Simulation summary

| crystal | case | theory | magnetisation integrated within the O's atomic spheres at t = 42.47 fs [μB] | magnetisation integrated within the O's atomic spheres at t = 54.51 fs [μB] | magnetisation integrated within the O's atomic spheres at t = 67 fs [μB] | magnetisation integrated within the O's atomic spheres at t = 84.7 fs [μB] | magnetisation integrated within the O's atomic spheres at t = 105.7 fs [μB] |
|---|---|---|---|---|---|---|---|
| bare α-Al2O3(1-102) | recoil ejection of O from the surface, kick along the outward normal to the O atom, which has 4 O-Al bonds to the surface and lies 0.92 Å below the highest atom, 1.22 nm² cell at 0 K, one trajectory after a recoil of 13.66 eV | r²SCAN molecular dynamics | 1.11 | 1.22 | 1.28 | 1.35 | 1.41 |